According to HISS, Mn₂Au₄Ni₃ (C2/m, no. 12) has a calculated energy gap of 0.00 eV.